DFT results

* the gas-phase reaction Ti(OMe)4(NHMe2) → Ti(OMe)4 + HNMe2: a collision-limit estimate on ωB97M(2)//PBE0-D3(BJ) (remark: not checked against measurements) upper limit of log10 k∞ (k∞ in s⁻¹) at 200 °C 12.0
* gas-phase reaction CoF3 → CoF2 + F: a collision-limit estimate on r2SCAN-D4//PBE0-D3(BJ) (remark: not checked against measurements; the program warned about an electronic state) upper limit of log10 k∞ (k∞ in s⁻¹) at 200 °C -22.2, upper limit of log10 k∞ (k∞ in s⁻¹) at 300 °C -15.5, upper limit of log10 k∞ (k∞ in s⁻¹) at 400 °C -10.8
* gas-phase reaction Rh(MeCp)(C2H4)2 → Rh(C2H4)2 + MeCp: a collision-limit estimate on ωB97M-V//PBE0-D3(BJ) (remark: not checked against measurements; unsure, as CCSD(T) disagrees) upper limit of log10 k∞ (k∞ in s⁻¹) at 200 °C -15.0, upper limit of log10 k∞ (k∞ in s⁻¹) at 300 °C -8.8, upper limit of log10 k∞ (k∞ in s⁻¹) at 400 °C -4.5
* the gas-phase reaction BBr3(SMe2) → BBr3 + Me2S: a collision-limit estimate on PBE0-D3(BJ) (remark: not checked against measurements) upper limit of log10 k∞ (k∞ in s⁻¹) at 200 °C 8.6, upper limit of log10 k∞ (k∞ in s⁻¹) at 300 °C 10.3, upper limit of log10 k∞ (k∞ in s⁻¹) at 400 °C 11.4
* gas-phase reaction NiBr2 → NiBr + Br: a collision-limit estimate on CCSD(T)//PBE0-D3(BJ) (remark: not checked against measurements; the program warned about an electronic state) upper limit of log10 k∞ (k∞ in s⁻¹) at 200 °C -16.4, upper limit of log10 k∞ (k∞ in s⁻¹) at 300 °C -10.6, upper limit of log10 k∞ (k∞ in s⁻¹) at 400 °C -6.6
* the gas-phase reaction Ge(CF3)Cl3 → Ge(CF3)Cl2 + Cl: a collision-limit estimate on ωB97M-V//PBE0-D3(BJ) (remark: not checked against measurements) upper limit of log10 k∞ (k∞ in s⁻¹) at 200 °C -24.1, upper limit of log10 k∞ (k∞ in s⁻¹) at 300 °C -16.8, upper limit of log10 k∞ (k∞ in s⁻¹) at 400 °C -11.7
* gas-phase reaction Pt(CO)3(SMe2) → Pt(CO)3 + Me2S: a collision-limit estimate on r2SCAN-D4//PBE0-D3(BJ) (remark: not checked against measurements) upper limit of log10 k∞ (k∞ in s⁻¹) at 200 °C 12.2
* the gas-phase reaction GaBr3(py) → GaBr3 + pyridine, py: pyridine: a collision-limit estimate on PBE0-D3(BJ) (remark: not checked against measurements) upper limit of log10 k∞ (k∞ in s⁻¹) at 200 °C 2.9, upper limit of log10 k∞ (k∞ in s⁻¹) at 300 °C 5.5, upper limit of log10 k∞ (k∞ in s⁻¹) at 400 °C 7.3
* gas-phase reaction Zr(OH) → Zr + OH: a collision-limit estimate on ωB97M-V//PBE0-D3(BJ) (remark: not checked against measurements; spin-orbit coupling is treated only roughly; a ground state's spin is unsure) upper limit of log10 k∞ (k∞ in s⁻¹) at 200 °C -39.7, upper limit of log10 k∞ (k∞ in s⁻¹) at 300 °C -30.1, upper limit of log10 k∞ (k∞ in s⁻¹) at 400 °C -23.3
* gas-phase reaction GaBr3(AsH3) → GaBr3 + AsH3: a collision-limit estimate on CCSD(T)//PBE0-D3(BJ) (remark: not checked against measurements; at the collision or kT/h limit) upper limit of log10 k∞ (k∞ in s⁻¹) at 400 °C 13.1
* gas-phase reaction SeMe(SiH3) → SeMe + SiH3: a collision-limit estimate on PBE0-D3(BJ) (remark: not checked against measurements) upper limit of log10 k∞ (k∞ in s⁻¹) at 200 °C -15.6, upper limit of log10 k∞ (k∞ in s⁻¹) at 300 °C -9.9, upper limit of log10 k∞ (k∞ in s⁻¹) at 400 °C -5.8
* gas-phase reaction ZrCl3(NiPr2) → ZrCl3 + NiPr2: a collision-limit estimate on CCSD(T)//PBE0-D3(BJ) (remark: not checked against measurements) upper limit of log10 k∞ (k∞ in s⁻¹) at 200 °C -23.3, upper limit of log10 k∞ (k∞ in s⁻¹) at 300 °C -15.7, upper limit of log10 k∞ (k∞ in s⁻¹) at 400 °C -10.4
* the gas-phase reaction NHBr2 → NHBr + Br: a collision-limit estimate on CCSD(T)//PBE0-D3(BJ) (remark: not checked against measurements) upper limit of log10 k∞ (k∞ in s⁻¹) at 200 °C -1.2, upper limit of log10 k∞ (k∞ in s⁻¹) at 300 °C 1.9, upper limit of log10 k∞ (k∞ in s⁻¹) at 400 °C 4.0
* gas-phase reaction InMe2(iPr) → InMe2 + iPr: a collision-limit estimate on PBE0-D3(BJ) (remark: not checked against measurements) upper limit of log10 k∞ (k∞ in s⁻¹) at 200 °C -4.2, upper limit of log10 k∞ (k∞ in s⁻¹) at 300 °C -0.1, upper limit of log10 k∞ (k∞ in s⁻¹) at 400 °C 2.7
* gas-phase reaction [La(NHtBu)3]2 → 2 La(NHtBu)3: a collision-limit estimate on PBE0-D3(BJ) (remark: not checked against measurements) upper limit of log10 k∞ (k∞ in s⁻¹) at 200 °C -3.7, upper limit of log10 k∞ (k∞ in s⁻¹) at 300 °C 0.5, upper limit of log10 k∞ (k∞ in s⁻¹) at 400 °C 3.4
* the gas-phase reaction Ru(allyl)2(cod) → Ru(allyl)(cod) + allyl, cod: 1,5-cyclooctadiene: a collision-limit estimate on r2SCAN-D4//PBE0-D3(BJ) (remark: not checked against measurements) upper limit of log10 k∞ (k∞ in s⁻¹) at 200 °C -2.6, upper limit of log10 k∞ (k∞ in s⁻¹) at 300 °C 1.6, upper limit of log10 k∞ (k∞ in s⁻¹) at 400 °C 4.5
* gas-phase reaction BMe2I → BMe2 + I: a collision-limit estimate on PBE0-D3(BJ) (remark: not checked against measurements) upper limit of log10 k∞ (k∞ in s⁻¹) at 200 °C -22.1, upper limit of log10 k∞ (k∞ in s⁻¹) at 300 °C -15.3, upper limit of log10 k∞ (k∞ in s⁻¹) at 400 °C -10.6
* the gas-phase reaction GaMe(NMe2)2 → Ga(NMe2)2 + Me: a collision-limit estimate on ωB97M(2)//PBE0-D3(BJ) (remark: not checked against measurements) upper limit of log10 k∞ (k∞ in s⁻¹) at 200 °C -18.1, upper limit of log10 k∞ (k∞ in s⁻¹) at 300 °C -11.8, upper limit of log10 k∞ (k∞ in s⁻¹) at 400 °C -7.3
* gas-phase reaction Ag(hfac)(thf) → Ag(hfac) + THF, hfac: hexafluoroacetylacetonato, thf: tetrahydrofuran: a collision-limit estimate on ωB97M(2)//PBE0-D3(BJ) (remark: not checked against measurements) upper limit of log10 k∞ (k∞ in s⁻¹) at 200 °C 9.4, upper limit of log10 k∞ (k∞ in s⁻¹) at 300 °C 11.1, upper limit of log10 k∞ (k∞ in s⁻¹) at 400 °C 12.2
* gas-phase reaction MgPhCl → MgCl + Ph: a collision-limit estimate on CCSD(T)//PBE0-D3(BJ) (remark: not checked against measurements) upper limit of log10 k∞ (k∞ in s⁻¹) at 200 °C -15.5, upper limit of log10 k∞ (k∞ in s⁻¹) at 300 °C -9.6, upper limit of log10 k∞ (k∞ in s⁻¹) at 400 °C -5.5
* the gas-phase reaction Zr(MeCp)(OEt)3 → Zr(MeCp)(OEt)2 + OEt: a collision-limit estimate on ωB97M(2)//PBE0-D3(BJ) (remark: not checked against measurements) upper limit of log10 k∞ (k∞ in s⁻¹) at 200 °C -29.1, upper limit of log10 k∞ (k∞ in s⁻¹) at 300 °C -20.4, upper limit of log10 k∞ (k∞ in s⁻¹) at 400 °C -14.3
* gas-phase reaction [Al(NMe2)3]2 → 2 Al(NMe2)3: a collision-limit estimate on PBE0-D3(BJ) (remark: not checked against measurements) upper limit of log10 k∞ (k∞ in s⁻¹) at 200 °C -1.9, upper limit of log10 k∞ (k∞ in s⁻¹) at 300 °C 1.9, upper limit of log10 k∞ (k∞ in s⁻¹) at 400 °C 4.5
* gas-phase reaction B(OSiMe3)3 → B(OSiMe3)2 + OSiMe3: a collision-limit estimate on ωB97M(2)//PBE0-D3(BJ) (remark: not checked against measurements) upper limit of log10 k∞ (k∞ in s⁻¹) at 200 °C -47.9, upper limit of log10 k∞ (k∞ in s⁻¹) at 300 °C -35.7, upper limit of log10 k∞ (k∞ in s⁻¹) at 400 °C -27.2
* gas-phase reaction PCl2(hmds) → PCl2 + hmds, hmds: bis(trimethylsilyl)amido: a collision-limit estimate on r2SCAN-D4//PBE0-D3(BJ) (remark: not checked against measurements) upper limit of log10 k∞ (k∞ in s⁻¹) at 200 °C -14.8, upper limit of log10 k∞ (k∞ in s⁻¹) at 300 °C -8.6, upper limit of log10 k∞ (k∞ in s⁻¹) at 400 °C -4.2
* gas-phase reaction [CoI2]2 → 2 CoI2: a collision-limit estimate on r2SCAN-D4//PBE0-D3(BJ) (remark: not checked against measurements; a ground state's spin is unsure; spin-orbit coupling is treated only roughly) upper limit of log10 k∞ (k∞ in s⁻¹) at 200 °C 2.2, upper limit of log10 k∞ (k∞ in s⁻¹) at 300 °C 5.0, upper limit of log10 k∞ (k∞ in s⁻¹) at 400 °C 6.9
* the gas-phase reaction PtI → Pt + I: a collision-limit estimate on ωB97M-V//PBE0-D3(BJ) (remark: not checked against measurements; spin-orbit coupling is treated only roughly; a ground state's spin is unsure; the program warned about an electronic state) upper limit of log10 k∞ (k∞ in s⁻¹) at 200 °C -8.8, upper limit of log10 k∞ (k∞ in s⁻¹) at 300 °C -4.7, upper limit of log10 k∞ (k∞ in s⁻¹) at 400 °C -1.8
* the gas-phase reaction MoO2Cl2(SMe2) → MoO2Cl2 + Me2S: a collision-limit estimate on r2SCAN-D4//PBE0-D3(BJ) (remark: not checked against measurements) upper limit of log10 k∞ (k∞ in s⁻¹) at 200 °C 12.0, upper limit of log10 k∞ (k∞ in s⁻¹) at 300 °C 13.1
* gas-phase reaction IrCl4 → IrCl3 + Cl: a collision-limit estimate on PBE0-D3(BJ) (remark: not checked against measurements; a ground state's spin is unsure) upper limit of log10 k∞ (k∞ in s⁻¹) at 200 °C -9.0, upper limit of log10 k∞ (k∞ in s⁻¹) at 300 °C -4.5, upper limit of log10 k∞ (k∞ in s⁻¹) at 400 °C -1.3
* gas-phase reaction [FeBr2]2 → 2 FeBr2: a collision-limit estimate on r2SCAN-D4//PBE0-D3(BJ) (remark: not checked against measurements; a ground state's spin is unsure) upper limit of log10 k∞ (k∞ in s⁻¹) at 200 °C 0.6, upper limit of log10 k∞ (k∞ in s⁻¹) at 300 °C 3.7, upper limit of log10 k∞ (k∞ in s⁻¹) at 400 °C 5.9
* gas-phase reaction Ti(nBu)Cl3 → TiCl3 + nBu: a collision-limit estimate on PBE0-D3(BJ) (remark: not checked against measurements) upper limit of log10 k∞ (k∞ in s⁻¹) at 200 °C -2.6, upper limit of log10 k∞ (k∞ in s⁻¹) at 300 °C 1.3, upper limit of log10 k∞ (k∞ in s⁻¹) at 400 °C 4.0
* gas-phase reaction BH2(tBu) → BH2 + tBu: a collision-limit estimate on ωB97M-V//PBE0-D3(BJ) (remark: not checked against measurements) upper limit of log10 k∞ (k∞ in s⁻¹) at 200 °C -25.8, upper limit of log10 k∞ (k∞ in s⁻¹) at 300 °C -18.0, upper limit of log10 k∞ (k∞ in s⁻¹) at 400 °C -12.5
* gas-phase reaction Co(acac)(C2H4)2 → Co(acac)(C2H4) + C2H4, acac: acetylacetonato: a collision-limit estimate on PBE0-D3(BJ) (remark: not checked against measurements; a ground state's spin is unsure) upper limit of log10 k∞ (k∞ in s⁻¹) at 200 °C 12.5